formula & symmetry & case & method & remark & result \\
\hline
Hf4CN2S2 & R-3m, rhombohedral & wavelength: 633, thickness: 10 & DFT (r2SCAN) & only rough, in a semimetal & ratio of the second-largest to the largest principal plasma energy 1 \\
alpha-BiLi & - & - & DFT (r2SCAN) & - & ratio of the second-largest to the largest principal plasma energy 1 \\
AuNiSr4 & P21/c, monoclinic & - & DFT (r2SCAN) & - & ratio of the second-largest to the largest principal plasma energy 0.96; imaginary part of the interband dielectric function averaged over 800–2500 nm 29.1; mean absorption cross section per unit volume of a small sphere in water at wavelengths from 700 to 1350 nm 8.7 μm² per μm³; mean absorption cross section per unit volume of a small sphere in water at wavelengths from 400 to 700 nm 46.0 μm² per μm³ \\
KNa2Zn2Sb4 & P4/nmm & - & DFT (r2SCAN) & - & ratio of the second-largest to the largest principal plasma energy 1 \\